First-principles data

With hybrid DFT (HSE06), we obtain for monoclinic InVO4 in C2/m, No. 12 a lowest optical phonon at the zone centre (negative if imaginary) of 47.68 cm⁻¹. With DFT (r2SCAN), we obtain for orthorhombic Rb2GeClBr3 in Immm, No. 71 a hole mass (harmonic mean over directions) of 0.170 m_e. With DFT (LDA), we obtain for hexagonal V2NSb in P6_3/mmc, No. 194 (constrained to the V2NAs lattice) a density of states within about 0.2 eV of the Fermi level of 0.945 states/eV per atom. Calculations on cubic AgBC4N4 in P-43m, No. 215 (under uniaxial strain of -1% in the [001] direction) with DFT (LDA) yield a mean electronic relative permittivity of 2.531, a long-wavelength refractive index (mean over directions) of 1.591 and a birefringence (extraordinary less ordinary index) of -0.007. With DD-PBE0, we obtain for MgHgTe2 in Pmn21 (at 2 GPa) a calculated smallest direct gap of 1.438 eV. With hybrid DFT (HSE06), we obtain for tetragonal NiAuSn in I4/mmm, No. 139 (uniaxially strained by +1.5% along [100], zero transverse strain) a density of states within about 0.2 eV of the Fermi level of 0.453 states/eV per atom, an energy relative to the unstrained cell of 1.724 meV/atom and a uniaxial stress, positive in tension of 2.217 GPa. With DFT-PBEsol, we obtain for ZrMo5 in Cmmm a lowest optical phonon at the zone centre (negative if imaginary) of 174.7 cm⁻¹, an electron-phonon coupling constant λ of 0.269 and an electrons' mean free path at 300 K of 14.89 nm. With PET-OMAD-S+D3(BJ) (machine-learned potential), we obtain for ZrS2 in R-3m (at 1.5 GPa) a volume of 20.3 Å³ per atom.